{"compound": "ferroelectric LiNbO3", "space_group": "R3c, No. 161", "system": "substitutional barium impurity at the lithium site", "method": "DD-RSH-CAM", "d_min(Ba–O), q = +1 [Å]": 2.38, "Ba displacement from the ideal lattice site, charge state +1 [Å]": 0.53, "d_min(Ba–O), q = 0 [Å]": 2.38, "Ba displacement from the ideal lattice site, charge state 0 [Å]": 0.57}
{"compound": "pristine monoclinic WO3(001) slab after swapping 3.7 O atoms per nm² for 2 Cl atoms each", "system": "1.08 nm² surface cell", "method": "r²SCAN+rVV10", "remark": "from a provisional projection", "average ICOHP of the Cl-W bonds for added Cl coordinated to 1 W [eV]": -5.11, "⟨ICOBI⟩(Cl–W), added Cl, CN_W = 1": 0.87}
{"compound": "amorphous In-Ga-Zn oxide (In:Ga:Zn = 3:2:1)", "system": "O atom (bonded to 1 In and 2 Ga; 1.93 Å from the defect) at interstitial H (charge +1; as a hydroxyl; nearest metals Ga at 2.4 Å, In at 2.6 Å, Ga at 2.7 Å, Ga at 2.7 Å and In at 3.2 Å)", "method": "r²SCAN", "remark": "not checked against measurements; a learned potential made the glass; without the cell's charged background, about 0.2 eV higher per unit of positive charge; with the core hole its sign may differ", "O 1s binding energy shift in the initial-state approximation, relative to the O mean in the pristine film [eV]": 0.25, "O 1s binding energy shift in the initial-state approximation, relative to the same atom without the defect [eV]": 0.30}
{"compound": "initially bare anatase TiO2(001), after adsorbing 5.5 HBr per nm²", "system": "1.28 nm² cell", "method": "r²SCAN+rVV10", "remark": "a rebuilt layer, which a real surface needn't reach; from a provisional projection; the starting surface has a lower form", "baseline mean ICOHP per surviving O–Ti back bond, prior to modification, surface O that goes on to bond 1 added H [eV]": -4.80, "bond-averaged ICOHP for intact back bonds from surface O with 1 added H to neighboring Ti, after modification [eV]": -3.22}
{"compound": "N vacancy with added H near the interface of Si3N4 on the polar faces of GaN", "system": "1.4 Å from the Si3N4/Ga-face GaN(0001) interface (interface 1), on the GaN side", "method": "r²SCAN", "remark": "one site in one model; the passivant doesn't stay bonded at the defect; the defect moves or rebonds away from this site; its depth differs with its charge; not checked against measurements", "energy released on binding a free H atom, with the defect in charge state +1 both before and after [eV]": 2.55, "energy released on binding a free H atom, with the defect in charge state 0 both before and after [eV]": 3.30}
{"compound": "an extra Be atom in organosilicate glass (SiCOH) with two methyl groups to three Si", "system": "charge 0, mean over cells", "method": "r²SCAN", "remark": "not checked against measurements; the glass is a bond-switching model; charge or spin leaves the guest in some cells; a lower path may be missing", "energy barrier to migrate 10 Å from the most stable site [eV]": 3.36}
{"compound": "amorphous In-Zn mixed oxide with a molar In-to-Zn ratio of 1:2", "system": "Zn atom (bonded to 4 O; 3.22 Å from the defect) at an O vacancy (charge 0; the missing O was bonded to 3 Zn; nearest metals Zn at 1.5 Å, Zn at 1.7 Å, Zn at 1.7 Å, Zn at 2.9 Å and Zn at 3.2 Å)", "method": "LAK on r²SCAN geometries", "remark": "such values missed their lab check; a learned potential made the glass", "QCC C_Q for Zn-67 [MHz]": 31.2}
{"compound": "wurtzite AlN", "space_group": "P63mc", "system": "Ca on Al's site next to Ca on Al's site, charge -1, spin 1/2, about Cs symmetry, nucleus: Al with 4 N at 1.84 to 1.91 Å, 2.99 Å from the atom with the most spin", "method": "PBEsol on HSE06 geometries", "remark": "the isotropic part lacks core polarization", "isotropic hyperfine parameter a for ²⁷Al [MHz]": 0.77, "²⁷Al dipolar hyperfine coupling b (A_∥ = a_iso + 2b) [MHz]": 0.41}
{"compound": "hydroxylated (101) face of α-cristobalite SiO2 with 4.9 OH nm⁻² present as single silanols", "system": "band of the antisymmetric C-H stretch of CH3 bonded to Al (2 modes per cell) at the reacting site after the step O-SiMe3* + AlMe2(OiPr) → O-AlMe(OiPr)* + SiMe4 (earlier: SiMe3(NMe2) binds at O-H and loses NMe2 as HNMe2), cell area 1.6 nm²", "method": "GGA-PBEsol", "remark": "not checked against measurements; the product may have lower forms; rough, from few k-points", "IR intensity per cell summed over both in-plane directions [km/mol]": 12}
{"compound": "GaN", "space_group": "P6_3mc, No. 186", "system": "Co_Ga at the perfect basal screw dislocation, Burgers vector 1/3⟨11-20⟩, line along ⟨11-20⟩, core structure: shuffle set, in the middle of a six-membered ring, one defect per 12.7 Å of line", "method": "r²SCAN", "remark": "not checked against measurements", "charge transition level ε(+1/0) at the dislocation core, relative to the bulk VBM [eV]": 0.28, "charge transition level ε(0/-1) at the dislocation core, relative to the bulk VBM [eV]": 1.23, "Fermi level above the bulk VBM at which the defect in the bulk changes between charge states +1 and 0 [eV]": 0.14, "Fermi level above the bulk VBM at which the defect in the bulk changes between charge states 0 and -1 [eV]": 1.26}
{"compound": "dangling bond on a germanium atom with two Ge and one O nearest neighbors, in the vicinity of the HfO2/Ge(001) interface", "system": "0.4 Å into the Ge from interface 2, the lower (001) face of Ge against HfO2, total charge 0, reaction: Ge-H + HF → Ge-F + H2", "method": "RPBE", "remark": "one path at one site in one model; an end point may not be fully relaxed; may include a change elsewhere in the stack; not checked against measurements", "asymptotic reaction energy (separated reactants to separated products) [eV]": 0.16}
{"compound": "cubic In2O3", "system": "substitutional beryllium impurity at the indium site, charge 0, spin 1/2, on the In site with 6 O at a mean 2.19 Å, about C1 symmetry, nucleus: Be with 3 O at 1.60 to 1.66 Å, part of the defect, 2.99 Å from the atom with the most spin", "method": "DD-PBE0 on HSE06 geometries", "remark": "a lower, rearranged state exists", "⁹Be isotropic hyperfine interaction constant a [MHz]": 0.46, "⁹Be dipolar HFC constant A_dip (A∥ = A_iso + 2A_dip) [MHz]": -0.36, "⁹Be nuclear quadrupolar coupling constant C_Q [MHz]": 1.98, "atomic spin population (Voronoi partitioning) [electrons]": -0.003}
{"compound": "free-standing ZrO2 slab (parent phase: polar orthorhombic Pca21, orientation: (001), cation layers: 6)", "system": "polar axis along c, uptake of 1 H2O per face per 27 Å² cell, face polarity as cut", "method": "LDA on r²SCAN+rVV10 geometries", "remark": "not checked against measurements; the film left that phase as it relaxed, and what it became depends on the search", "slab energy in excess of the bulk crystal and free H2O at 0 K, divided by the total area of both surfaces [J m-2]": 0.399}
{"compound": "amorphous Ga-Zn mixed oxide with a molar Ga-to-Zn ratio of 2:1", "system": "Ga atom (bonded to 5 O; to 4 O without the defect; 2.40 Å from the defect) at interstitial H (charge -1; as a hydroxyl; nearest metals Ga at 2.4 Å, Zn at 2.7 Å, Ga at 2.7 Å, Ga at 3.0 Å and Zn at 3.1 Å)", "method": "LAK on r²SCAN geometries", "remark": "such values missed their lab check; a learned potential made the glass; metals trap two of the electrons; the sign means little, as η is near 1", "⁷¹Ga quadrupolar coupling constant C_Q [MHz]": 15.1}
{"compound": "V_Ga close to the coherent In0.5Ga0.5As/InP(001) heterointerface, In0.5Ga0.5As strained to InP", "system": "2.3 Å into the In0.5Ga0.5As from interface 1, at a site bonded to 4 As, Fermi level at the VBM of In0.5Ga0.5As, against α-Ga", "method": "HSE", "remark": "one site in one model; a hybrid's energy for a metal is a doubtful reference; not checked against measurements", "ΔE_f, charge state -2 [eV]": 4.28, "ΔE_f, charge state -3 [eV]": 4.85}
{"compound": "hexagonal BN", "system": "complex formed by a boron antisite on the nitrogen site and a substitutional magnesium impurity at the boron site, at the measured lattice, charge +2, spin 1/2, about Cs symmetry, nucleus: Mg with 3 N at 2.15 to 2.18 Å and 1 B at 2.28 Å, part of the defect, 2.28 Å from the atom with the most spin", "method": "DD-PBE0 on HSE06 geometries", "atomic spin population (Voronoi partitioning) [electrons]": 0.067}
{"compound": "HfO2", "space_group": "Pca2_1, No. 29", "system": "complex formed by a substitutional strontium impurity at the hafnium site and a substitutional yttrium impurity at the hafnium site, 0 charge state, S = 1/2, symmetry close to C1", "method": "r²SCAN on HSE06 geometries", "remark": "a lower, rearranged state exists; the electron may be partly the host's own", "N↑ − N↓ summed over all Hf atoms [electrons]": -0.04, "N↑ − N↓ summed over all O atoms [electrons]": 1.04, "N↑ − N↓ summed over all Sr atoms [electrons]": 0.00, "N↑ − N↓ summed over all Y atoms [electrons]": 0.00}
{"compound": "amorphous In-Zn oxide (In:Zn = 2:1)", "system": "O atom (bonded to 3 In and 1 Zn; 2.83 Å from the defect) at an O vacancy holding one H (charge +1; as H on metal; the missing O was bonded to 3 In; nearest metals In at 2.0 Å, In at 2.3 Å, In at 3.4 Å, In at 3.6 Å and In at 3.8 Å)", "method": "LAK on r²SCAN geometries", "remark": "such values missed their lab check; a learned potential made the glass; the sign means little, as η is near 1", "nuclear quadrupole coupling constant C_Q of ¹⁷O [MHz]": 2.12}
{"compound": "O vacancy near the interface of nitrided SiO2 on 4H-SiC(11-20)", "system": "d = 4.6 Å from interface 1 into a-SiO2, local coordination 2 × Si", "method": "HSE", "remark": "one site in one model", "net spin moment, q = +2 [Bohr magnetons]": 0.00, "shortest Si–Si internuclear distance across the vacancy with defect charge q = +2 [Å]": 5.29}
{"compound": "decomposition of adsorbed CHCHCH to adsorbed C2H2 and adsorbed CH on Co/Si-terminated CoSi2(110)", "method": "harmonic transition-state theory on optB88-vdW//rev-vdW-DF2", "remark": "the same calculation in rev-vdW-DF2 missed its lab check on barriers; the barrier may be too low, as DFT didn't follow the whole path; a much lower path may exist", "log10 of the forward rate constant in s⁻¹ at 200 °C": -8.8, "log10 of the forward rate constant in s⁻¹ at 300 °C": -4.9, "log10 of the forward rate constant in s⁻¹ at 400 °C": -2.1, "log10(k_rev/s⁻¹) at 300 °C, per site at unit coverages": 1.5}
{"compound": "C", "space_group": "Fd-3m, No. 227", "system": "sulfur substitutional, μ_tot(q = 0) = 0 μB, μ_tot(q = -1) = 1 μB", "method": "HSE", "(0/-) level relative to the valence band maximum [eV]": 5.21, "(0/-) level's depth below the conduction band minimum [eV]": 0.08}
{"compound": "interstitial O near the interface of SiO2 on the polar faces of GaN", "system": "3.0 Å into the GaN from interface 1, the Ga face, (0001), of GaN against SiO2, bonded to 4 Ga at charge +2, bonded to 3 Ga + 1 N at charge 0", "method": "HSE", "remark": "one site in one model; shallow levels aren't counted; includes a wider rearrangement of the stack; the defect moves or rebonds away from this site", "lowest-energy charge state with the Fermi level at the GaN valence band edge [e]": 2, "q(E_F = E_CBM), GaN [e]": 0.00}
{"compound": "amorphous Ga2O3", "system": "Ga atom (bonded to 4 O; 3.80 Å from the defect) at interstitial H (charge -1; as H on metal; nearest metals Ga at 1.5 Å, Ga at 2.6 Å, Ga at 3.4 Å, Ga at 3.4 Å and Ga at 3.5 Å)", "method": "LAK on r²SCAN geometries", "remark": "such values missed their lab check; a learned potential made the glass; usually not the lowest form at this charge", "⁷¹Ga quadrupolar coupling constant C_Q [MHz]": 10.5}
{"compound": "aqueous-phase ligand substitution [Pb(H2O)6]²⁺ + HPO4²⁻ → [Pb(HPO4)(H2O)4] + 2 H2O", "system": "ligand, in any protonation state: phosphate", "method": "r²SCAN-D4/SMD//B3LYP-D4 with no outer waters", "remark": "the same calculation in ωB97M-V/SMD missed its lab check; the method's mean absolute error on like measurements is 10.1 log units", "lg K for complex formation at 25 °C": 14.7}